Task: estimate the r2SCAN+rVV10 result for Cs2RbCl3 in P4/mmm.
Answer: calculated density 3.89 g/cm^3, formation energy ΔE_cp relative to the most competing phases 5 meV per atom and cohesive energy of the solid 3.37 eV atom⁻¹

Task: estimate the PBE result for tetragonal Ca₂NdPbN in P4/mmm, no. 123.
Answer: calculated density 6.07 g/cm^3, formation energy ΔE_cp relative to the most competing phases -30 meV per atom and electronic DOS g(E_F) 0.05 per eV per atom

Task: estimate the r2SCAN+U result for cubic RbInTiF₆ in F-43m, no. 216.
Answer: calculated density 3.82 g/cm^3 and formation energy ΔE_cp relative to the most competing phases 46 meV per atom

Q: What does optB86b-vdW give for tetragonal NaTlF₄ in I4₁/amd, no. 141?
A: The calculated density is 6.36 g/cm^3 and the formation energy ΔE_cp relative to the most competing phases is -33 meV per atom.

Q: What does r2SCAN+rVV10 give for Zr2Se5S in Pm?
A: The calculated density is 5.40 g/cm^3, the formation energy ΔE_cp relative to the most competing phases is 8 meV per atom and the cohesive energy of the solid is 4.85 eV atom⁻¹.

Q: What does r2SCAN give for hexagonal Mn₃Ir₃Ge₂B in P-62m, no. 189?
A: The calculated density is 12.61 g/cm^3, the formation energy ΔE_cp relative to the most competing phases is 209 meV per atom, the cohesive energy of the solid is 5.22 eV atom⁻¹ and the electronic DOS g(E_F) is 0.53 per eV per atom.

Task: estimate the r2SCAN+rVV10 result for rhombohedral NaGeCl₃ in R3c, no. 161.
Answer: calculated density 2.41 g/cm^3, formation energy ΔE_cp relative to the most competing phases 24 meV per atom and cohesive energy of the solid 3.24 eV atom⁻¹

Q: What does r2SCAN give for cubic Hf₂OsSi in Fm-3m, no. 225?
A: The calculated density is 13.76 g/cm^3, the formation energy ΔE_cp relative to the most competing phases is 554 meV per atom, the cohesive energy of the solid is 6.66 eV atom⁻¹ and the electronic DOS g(E_F) is 1.02 per eV per atom.